| crystal | case | theory | remark | Ru 3d5/2 chemical shift referenced to the substrate's own Ru 3d5/2 line [eV] |
|---|---|---|---|---|
| clean (110)-oriented RuAl surface | surface Ru atom (bonded to 6 Al and 4 Ru, and to Cl of the adsorbate; level with the adsorbate-free surface's top heavy atom) beside intact adsorbed WOCl4, at a coverage of 1.00/nm² | RPBE ΔSCF on r²SCAN+rVV10 geometries | its lab check passed, but had no case like this; at best metastable, as a reacted form is lower | -0.11 |